Formula	Space group	Theory	Result	expt.
Zr$_5$Pt$_3$Be	P6$_3$/mcm	r2SCAN meta-GGA	density 10.46 g/cm³; energy above competing phases 108 meV/atom; cohesive energy 6.23 eV/atom; states at Fermi level 0.84 per eV per atom	-
NaOH·H$_2$O	Pmm2	r2SCAN+rVV10	density 1.87 g/cm³; energy above competing phases 56 meV/atom; cohesive energy 3.55 eV/atom	NaOH(H2O) (Pbca): density = 1710 kg/m³, or 1.71 g/cm³
Ca$_4$Nb$_2$O$_9$	P3	r2SCAN meta-GGA	volume 13 Å³/atom	-
CaO2	Immm	r2SCAN meta-GGA	volume 13 Å³/atom	-
YFe$_2$O$_4$	R-3m	r2SCAN meta-GGA	energy of formation -2.4 eV/atom	-
Rb2K2IrO4	C2/m	r2SCAN meta-GGA	largest atomic moment 1.17 μB; magnetisation 0.00 T; lead of parallel spins over the best other order -3 meV per magnetic atom	-
CsAlF$_4$	I4$_1$/a	DFT (PBE)	net moment 0.0 μB/atom	-
CrWO$_3$F$_3$	R3	r2SCAN meta-GGA	volume 13 Å³/atom	-
LiNiF$_4$	Cmc2$_1$	r2SCAN+U	volume 11 Å³/atom	-
Mn$_3$Fe$_2$Si$_3$	P6$_3$/mcm	DFT (PBE)	net moment 0.0 μB/atom	-
Rb2LiVO4	Cmc21	DFT (PBE)	energy of formation -2.3 eV/atom	-
Na$_2$FeSe$_2$	Ibam	r2SCAN meta-GGA	energy of formation -1.0 eV/atom	-